First-principles data

According to DFT-PBEsol, tetragonal calcium nickel nitride (CaNiN) (#131) has a density of 4.36 g/cm³, an energy above competing phases of -103 meV/atom and a states at Fermi level of 0.43 per eV per atom. At the DFT-r2SCAN level, AlCr2TiN4 (P3m1) shows a density of 5.17 g/cm³, an energy above competing phases of 31 meV/atom, a cohesive energy of 5.59 eV/atom and a states at Fermi level of 0.15 per eV per atom. When P2O5 (H-form, R3c) is measured, the density is 2.3 g/cm³. When P2O5 (phase not stated) is measured, the cohesive energy is 4.9956 eV per atom (crystalline, atomization enthalpy at 298 K, thermochemical enthalpies). At the DFT-r2SCAN level, orthorhombic phosphorus(V) oxide (P2O5) (#20) shows a density of 2.40 g/cm³, an energy above competing phases of 58 meV/atom and a cohesive energy of 5.03 eV/atom. At the r²SCAN+rVV10 level, triclinic BiAuO(SO4) (#2) shows a volume of 15.0 Å³ per atom. According to DFT-r2SCAN, the trigonal Pd6S(10-11) surface (#163) has a surface energy of 1.36 J/m². At the r²SCAN+U level, NiInO3 (Cc) (remark: the magnetic order is undecided) shows a magnetic moment of 0.07 μB per atom. At the DFT-r2SCAN level, Ba2GeSiP4 (P42/nnm) shows a volume of 33.9 Å³ per atom. At the r²SCAN+U+rVV10 level, hexagonal NiFe5In6O18 (#189) shows a density of 6.26 g/cm³ and an energy above competing phases of 37 meV/atom. According to r²SCAN+rVV10, monoclinic Au2Sc2SnS4 (#12) has a magnetic moment of 0.00 μB per atom. According to r²SCAN+rVV10, the defect chalcopyrite mercury selenogallate(100) surface has a surface energy of 0.55 J/m². According to r²SCAN+rVV10, monoclinic Zn2CrS4 (#8) (remark: the magnetic order is undecided) has a magnetic moment of 0.32 μB per atom. According to DFT-r2SCAN, rhombohedral Zn2Ga2O5 (#160) has a magnetic moment of 0.00 μB per atom. At the r²SCAN, harmonic level, ScCoNi4 (F-43m) shows a lowest optical phonon at Γ (negative if imaginary) by r2SCAN of 99 cm⁻¹, a highest phonon at Γ without the LO shift by r2SCAN of 390 cm⁻¹, a lowest phonon among the waves that double the cell (negative if imaginary) by r2SCAN of 87 cm⁻¹, a most imaginary phonon (negative, or 0 if there is none) by r2SCAN of 0 cm⁻¹, a top of the phonon spectrum by r2SCAN of 390 cm⁻¹ and a mean phonon frequency by r2SCAN of 189 cm⁻¹. At the DFT-r2SCAN level, monoclinic Cu2ZrO3 (#8) shows a density of 5.30 g/cm³, an energy above competing phases of 118 meV/atom and a cohesive energy of 5.68 eV/atom. According to DFT-r2SCAN, trigonal MnCoNi2Si2 (#164) has a largest atomic moment of 3.49 μB, a magnetisation of 0.00 T, a size of the spin polarisation at Fermi level of 0.00 % and a lead of parallel spins over the best other order of -42 meV per magnetic atom. According to r²SCAN+rVV10, the tetragonal HgBeTe2(111) surface (#84) has a surface energy of 0.30 J/m².